First-principles data

Within r2SCAN+D3(BJ)-ATM, neutral Hᵢ in ZrVO₄ in P2/c (24-atom cell) is found to have a net spin moment of the cell of 5 μB and a largest spin moment on one atom of 1.440 μB.
Se_N (next to 2 P) in Mg₂PN₃ in Cmc2₁ (1 in 18) was studied in r2SCAN+D3(BJ)-ATM, where its net spin moment of the cell equals 1 μB and its largest spin moment on one atom equals 0.096 μB.
Fe_Nb in pyrochlore Ca₂Nb₂O₇ (1 in 8) was studied in vdW-DF2, where its net spin moment of the cell equals 2.998 μB and its largest spin moment on one atom equals 2.182 μB.
Neutral V_O (4-fold site) in beta-Pu₂O₃ (30-atom cell) was studied in DFT (PBEsol), where its net spin moment of the cell equals 62 μB and its largest spin moment on one atom equals 4.315 μB.